First-principles data

formula	space group	method	Froehlich coupling parameter of the electron polaron	conduction-band polaron binding energy [meV]	electron polaron mass [m_e]	mean polar LO phonon energy [meV]
β-gallium oxyhydroxide	No. 31	r²SCAN	1.40	120	0.40	84